DFT results

According to LDA, Ca<sub>2</sub>Ni<sub>3</sub>AlSi<sub>4</sub> (space group P-4m2) has an average DOS within approximately ±0.4 eV of the Fermi level of 0.407 states/eV per atom.
At the vdW-DF3-opt1 level, Ta replacing Mo in A15 Mo<sub>3</sub>Sn (1 out of 24) shows an average DOS within approximately ±0.4 eV of the Fermi level of 0.574 states/eV per atom.
At the RS-DDH level, Cu replacing Mg (site 2 of 2) in ordered Mg<sub>0.4</sub>Cd<sub>0.4</sub>Hg<sub>0.2</sub>S (space group P1) (1 out of 6) (remark: doubtful: the k-mesh, or the interpolation on it, may be too coarse) shows a calculated widest band gap in the vicinity of the Fermi level of 1.360 eV, a calculated occupied-unoccupied gap of 0.000 eV and a maximum local spin moment of 0.305 μB.
According to r2SCAN, PdAu<sub>8</sub> (space group I4/mmm) has an average DOS within approximately ±0.2 eV of the Fermi level of 0.273 states/eV per atom.